r2SCAN+rVV10 gives SmTe₂ (P4/nmm) a C_abs/V of a small sphere in water (400–700 nm) of 11 μm²/μm³ and a C_abs/V of a small sphere in water (700–1350 nm) of 12 μm²/μm³.